DFT results

compound	system	theory	remark	⁷¹Ga C_Q [MHz]
amorphous InGaZnO4 (cooled at 3 K/ps)	Ga atom (bonded to 4 O; 3.60 Å from the defect) at interstitial H (charge -1; as a hydroxyl; nearest metals Ga at 2.4 Å, In at 2.7 Å, Ga at 2.7 Å, In at 2.9 Å and Ga at 3.2 Å)	LAK on r2SCAN geometries	such values missed their lab check; a learned potential made the glass; it may ionize in a larger cell; metals trap two of the electrons, and in HSE06 such forms are almost never as stable as charge +1	17.3